Calculated properties

Within RPBE on rescaled r2SCAN geometries, a free-standing 0.99 nm diameter [110] nanowire of OsAl [Pm-3m] (24 atoms per repeat, as Al12Os12, 300 K, current along the wire) (remark: not checked against measurements; partly reconstructed from the ideal cut; very sensitive to the Fermi level) is found to have a Sharvin conductance of 1.72 G₀, a ballistic conductance per unit cross-sectional area of 0.171 ×10¹⁵ S/m², a ballistic conductance per unit area relative to bulk of 0.128 and a conductivity relative to bulk at the same constant relaxation time of 0.0330.
Within PBEsol on rescaled r2SCAN geometries, a freestanding nanowire (growth direction [100], diameter 0.62 nm) of HfN [Fm-3m, cubic] (periodic Hf6N6 cell of 12 atoms, current parallel to the wire, at 300 K) (remark: not checked against measurements) is found to have a ballistic conductance at -0.2 eV relative to the Fermi level of 4.13 G₀, a ballistic conductance at -0.1 eV relative to the Fermi level of 4.89 G₀, a ballistic conductance at +0.1 eV relative to the Fermi level of 5.32 G₀ and a ballistic conductance at +0.2 eV relative to the Fermi level of 5.94 G₀.
Within RPBE on rescaled r2SCAN geometries, a free-standing 0.94 nm diameter [100] nanowire of PtAl2 [Fm-3m] (24 atoms per repeat, as Al16Pt8, 300 K, current along the wire) (remark: not checked against measurements) is found to have a ballistic conductance at -0.2 eV relative to the Fermi level of 3.04 G₀, a ballistic conductance at -0.1 eV relative to the Fermi level of 3.96 G₀, a ballistic conductance at +0.1 eV relative to the Fermi level of 6.65 G₀ and a ballistic conductance at +0.2 eV relative to the Fermi level of 6.96 G₀.
Within PBEsol on rescaled r2SCAN geometries, a free-standing 0.94 nm diameter [100] nanowire of RhSi [Pnma] (28 atoms per repeat, as Rh14Si14, 300 K, current along the wire) (remark: not checked against measurements; partly reconstructed from the ideal cut) is found to have a ballistic conductance at -0.2 eV relative to the Fermi level of 2.49 G₀, a ballistic conductance at -0.1 eV relative to the Fermi level of 1.25 G₀, a ballistic conductance at +0.1 eV relative to the Fermi level of 3.01 G₀ and a ballistic conductance at +0.2 eV relative to the Fermi level of 1.78 G₀.